RPBE//r²SCAN+rVV10 run on H-terminated 4H-SiC(0001) (one H per surface Si atom), etch step (*C)3Si• + Cl2(g) → (*C)3SiCl + Cl(g) (the dangling bond taking Cl from Cl2), 0.98 nm² cell (remark: not checked against measurements; on the hexagonally stacked one of this polytype's two terraces) finished: energy required to desorb the volatile reaction product = 0.11 eV
RPBE run on single yttrium atom on the (111) face of gold (remark: the same calculation in r2SCAN+rVV10 missed its lab check on barriers) finished: ΔE_hop, easy direction = 0.058 eV, activation energy for adatom exchange with a surface atom = 0.113 eV
optB88-vdW//rev-vdW-DF2 run on dissociation of adsorbed CH3CCC into adsorbed CH2CCC and H on the Co/Si-terminated CoSi2(110) surface (remark: the same calculation in rev-vdW-DF2 missed its lab check) finished: activation energy (E_a) relative to the adsorbed reactant state = 0.73 eV
RPBE//rev-vdW-DF2 run on reaction AlCpI2* → AlI2* + (Cp)* on Al/Cu-terminated θ-CuAl2(101) (remark: this method puts whole depositions too far uphill) finished: ΔE_rxn (species adsorbed separately) = 0.17 eV
r²SCAN on r²SCAN+rVV10 geometries run on amorphous HfO2 surface at a coverage of 6.7 OH per nm², N atom (bonded to 2 H and C, and to Hf of the surface) of intact adsorbed tBuNH2, coverage 0.84 per nm² (remark: one small patch, and a learned potential made the glass) finished: ground-state q_Bader(N) = -1.21 e, final-state Bader charge of N, including the core-hole charge = -1.25 e, Bader electrons gained by the adsorbate upon core-hole creation (overestimates the charge transfer) = 0.16
transition-state theory with Eckart tunneling on PW6B95-D3(BJ)//ωB97X-D3(BJ) run on the gas-phase reaction HfI4 + SiCl(OSiH3)3 → HfClI3 + SiI(OSiH3)3, second reactant: a molecular model of a chloride; surface modeled: silica (remark: not checked against measurements; another of the model's groups binds in the highest saddle, which may lie too low) finished: log10(k_∞/cm³ molecule⁻¹ s⁻¹) at 100 °C = -23.2, log10(k_∞/cm³ molecule⁻¹ s⁻¹) at 200 °C = -21.9, log10(k_∞/cm³ molecule⁻¹ s⁻¹) at 300 °C = -20.9, log10(k_∞/cm³ molecule⁻¹ s⁻¹) at 400 °C = -20.2
DD-PBE0 run on interstitial hydrogen in amorphous indium germanium oxide (In:Ge = 5:1), Fermi level at the conduction band minimum, against ½H2 (remark: a learned potential made the glass; the activation energy is too high, to judge by measurements on In-Ga-Zn oxides) finished: spread (σ) between samples of the lowest formation energy plus long-range migration barrier, charge +1 = 0.15 eV
transition-state theory on r²SCAN+rVV10 run on β-Si3N4(0001) with 6.0 surface NH2 and 6.0 surface NH species per square nanometre, reaction N-SiH2Cl* + H → N-SiH2* + HCl (ligand's removal by a hydrogen atom; following N-H* + SiH2Cl2 → N-SiH2Cl* + HCl; the grafted Si is bonded to one NH of the surface), 1.50 nm² cell (remark: not checked against measurements; a lower path may exist) finished: log10(rate/s⁻¹) per free site from the gas at 1 Torr, 100 °C = -2.2, log10(rate/s⁻¹) per free site from the gas at 1 Torr, 200 °C = -0.6, log10(rate/s⁻¹) per free site from the gas at 1 Torr, 300 °C = 0.5, log10(rate/s⁻¹) per free site from the gas at 1 Torr, 400 °C = 1.2, log10(k/s⁻¹) from the adsorbed state at 100 °C = 3.3, log10(k/s⁻¹) from the adsorbed state at 200 °C = 5.3
CCSD(T)//ωB97X-D3(BJ) run on gas-phase ion-pair formation e⁻ + Rh(allyl)(CO)2 → Rh(allyl)(CO)⁻ + CO⁺ + e⁻ (remark: not checked against measurements) finished: thermodynamic threshold (T = 0 K) = 14.96 eV
HSE06 on r²SCAN geometries run on amorphous gallium-zinc oxide (5:1 Ga:Zn), O atom (bonded to 3 Ga; 3.86 Å from the defect) (the higher in coupling of 2 such) at an O vacancy (charge 0; the missing O was bonded to 3 Ga; nearest metals Ga at 1.5 Å, Ga at 1.7 Å, Ga at 2.9 Å, Ga at 3.0 Å and Zn at 3.5 Å) (remark: such values missed their lab check; a learned potential made the glass) finished: ¹⁷O QCC (C_Q) = 5.51 MHz
r²SCAN+rVV10 run on bare Pt(111), reaction Pt(MeCp)Me3 → Pt(MeCp)Me2* + Me* (dissociative adsorption), 1.07 nm² cell (remark: crowded by its periodic images; its electronic state is in doubt) finished: d(Pt–C) at the TS (bond cleaved) = 2.27 angstrom, lower bound on the magnitude of the imaginary frequency at the transition state = 211 cm^-1
a mean-field microkinetic model on rev-vdW-DF2 (worse than guessing on published processes) run on thermal ALD of Mo on Mo(321) from Mo(PhEt)2, then O3, then H2, doses: 10 Pa for 2 s then 100 Pa for 10 s then 100 Pa for 10 s, with 5 s purges, PhEt: ethylbenzene (remark: this model missed its lab check; every site acts as a step edge in the model; the precursor already loosens a ligand as it lands; the model has no sink for the precursor's carbon, so any that stays limits growth; no sign that the precursor is stable; saturation is unsure, as dense layers rebuild the surface; rests on which adsorbates are assumed to crowd each other; the precursor may go on decomposing, so the real window may end far lower; the film may be impure; by-products leave only because the model's crowding weakens their binding) finished: upper temperature limit of the ALD window (scanned from 50 to 400 °C) = 400 °C
r²SCAN on HSE06 geometries run on beta-gallium oxide, lithium-lithium pair (Li(Ga)–Li(i)), charge 0, spin 1/2, on the Ga site with 4 O at a mean 1.84 Å, about C1 symmetry (remark: a lower, rearranged state exists) finished: total net spin on gallium atoms = -0.02 electrons, total net spin on lithium atoms = 0.00 electrons, total net spin on oxygen atoms = 1.02 electrons
LAK on r²SCAN geometries run on amorphous In-Ga-Zn oxide (In:Ga:Zn = 4:1:1), hydroxyl's O at interstitial H (charge +1) (remark: such values missed their lab check; a learned potential made the glass; some sites aren't minima in HSE06; some sites include a lasting rearrangement of the glass) finished: mean abs(C_Q) of ¹⁷O over 30 sites = 5.28 MHz, unsigned ¹⁷O QCC (C_Q), min. over 30 sites = 3.19 MHz, upper end of the range of ¹⁷O C_Q magnitudes across 30 sites = 7.06 MHz, variability (1 SD) in the magnitude of the ¹⁷O QCC (C_Q) across 30 sites = 1.02 MHz, average of abs(C_Q) for oxygen-17 over the 4 sites where it is bound to 2 In = 5.44 MHz, mean magnitude of the ¹⁷O quadrupolar coupling constant C_Q over the 4 sites coordinated by 2 In and 1 Ga = 5.39 MHz
DFT-HSE06 run on GaN (gallium nitride), indium-gallium pair (In(Ga)–Ga(i)), in its lowest form at each charge (remark: not checked against measurements) finished: shift of the defect formation energy on -1.5% hydrostatic volume change, q = +1, Fermi level pinned at the valence band maximum = 503 meV, shift of the defect formation energy on +1.5% hydrostatic volume change, q = +1, Fermi level pinned at the valence band maximum = -487 meV, change in defect formation energy at -2% biaxial strain in the (001) plane for charge state +1, with the Fermi level at the VBM = 606 meV, change in defect formation energy at +2% biaxial strain in the (001) plane for charge state +1, with the Fermi level at the VBM = -515 meV, strain-induced shift in formation energy for the lowest-energy defect orientation, uniaxial stress along [100], -1% strain, q = +1, E_F = E_VBM = 110 meV, strain-induced shift in formation energy for the lowest-energy defect orientation, uniaxial stress along [100], +1% strain, q = +1, E_F = E_VBM = -123 meV
r²SCAN+rVV10 run on Ru(0001), with a quarter layer of O in hcp hollows (2×2), band of the skeletal bend at CH bonded to two C and Pt (mixed with the rock of CH2 bonded to C and Ru; antisymmetric Pt-C stretch of CH3 bonded to Pt; one mode per cell) at the reacting site after the step Pt(MeCp)Me3 → C9H15Pt* + H* (Pt(MeCp)Me3 dissociates at a C-H bond of the ring's methyl), 1.0 nm² cell (remark: the product may have lower forms) finished: relative weight of the specified vibration in the band = 34 %
DD-RSH-CAM run on Al2SbAs (No. 115), boron substituting for arsenic, an ordered alloy (remark: may be too deep) finished: 300 K emission peak width (FWHM) for capture of a CBM electron by the -1 charge state = 0.22 eV
DFT-r2SCAN run on amorphous InGaZnO_x (In/Ga/Zn molar ratio 1/1/2), O atom (bonded to 2 Ga and 1 Zn; 2.43 Å from the defect) at interstitial H (charge -1; as H on metal; nearest metals Zn at 1.6 Å, Ga at 1.7 Å, Ga at 3.5 Å, In at 3.5 Å and In at 3.6 Å) (remark: such values missed their lab check; a learned potential made the glass; usually not the lowest form at this charge) finished: ¹⁷O QCC (C_Q) = 5.49 MHz, quadrupolar asymmetry parameter η_Q = 0.52
PBE0-D3(BJ)//ωB97X-D3(BJ) run on gaseous IrH(CH3O)Cl3 (remark: the singlet is spin-contaminated, so the true gap may be twice this; strong spin-orbit coupling is left out) finished: singlet–triplet gap (E_S − E_T) = 15.7 kJ mol⁻¹
r²SCAN on r²SCAN+rVV10 geometries run on clean Ir(111), W atom (in Cl4W; bonded to 4 Cl, and to 2 Ir of the surface) of the adsorbed product of the step WCl5 → WCl4* + Cl*, coverage 0.98 per nm² (remark: the product may have lower forms) finished: ground-state q_Bader(W) = 1.76 e, final-state Bader charge of W, including the core-hole charge = 1.34 e, ground-state local spin moment of W = 0.71 μ_B, W local magnetic moment (spin part, with core hole) = 1.06 μ_B, Bader electrons gained by the adsorbate upon core-hole creation (overestimates the charge transfer) = 1.20
DFT-HSE06 run on alpha-quartz silica (No. 154), zirconium-potassium pair (Zr(Si)–K(i)), charge 0, spin 1/2, about C1 symmetry, nucleus: O with 1 Si at 1.58 Å and 1 Zr at 2.00 Å, 2.0 Å from the atom with the most spin (remark: this charge is never the stable one) finished: ¹⁷O principal hyperfine coupling constant (smallest in magnitude) = -6.54 MHz, ¹⁷O principal hyperfine coupling constant (middle by magnitude) = -7.63 MHz, ¹⁷O A-tensor eigenvalue of largest magnitude = -12.5 MHz, core correction A_1c to the ¹⁷O Fermi-contact hyperfine coupling = 0.27 MHz
harmonic transition-state theory on optB88-vdW//rev-vdW-DF2 run on dissociation of adsorbed SiH3CH3 into adsorbed CH3 and SiH3 on the Si-terminated (111) surface of C54 TiSi2 carrying 5.9 I atoms per nm², 1.36 nm² cell (remark: the same calculation in rev-vdW-DF2 missed its lab check on clean surfaces' barriers; the surface itself rearranges; the layer has a lower arrangement that the search missed; DFT didn't follow the whole path) finished: lg(k_rev/s⁻¹) at 300 °C, site-normalised, unit coverages = -1.0
HISS run on C dangling bond (backed by three Si, a C adatom over a second-layer C) with added OH near the interface of SiO2 on the polar faces of 4H-SiC, 0.4 Å into the amorphous SiO2 from interface 1, the Si face, (0001), of 4H-SiC against SiO2 (remark: one site in one model; a lower structure may be missing; the defect moves or rebonds away from this site; its depth differs with its charge; the same calculation in HSE06 missed its lab check) finished: +2/0 trap level above the valence band edge of 4H-SiC = 1.10 eV
transition-state theory on HSE06-D3(BJ)//r²SCAN+rVV10 run on β-ZrF4(-111) surface, ligand transfer F* + SiCl2(CH3)2 → Cl* + SiFCl(CH3)2, which hands Cl to a top Zr atom (originally bonded to 6 F), 1.80 nm² cell (remark: r2SCAN+rVV10 missed its lab check on barriers; the barrier may be largely the molecule's release from another site) finished: log10(rate/s⁻¹) per free site, from the gas at 1 Torr and 150 °C = -5.1, log10(rate/s⁻¹) per free site, from the gas at 1 Torr and 250 °C = -4.1, log10(rate/s⁻¹) per free site, from the gas at 1 Torr and 350 °C = -3.4, log10(k/s⁻¹) from the adsorbed state at 150 °C = -0.6, log10(k/s⁻¹) from the adsorbed state at 250 °C = 1.8, log10(k/s⁻¹) from the adsorbed state at 350 °C = 3.4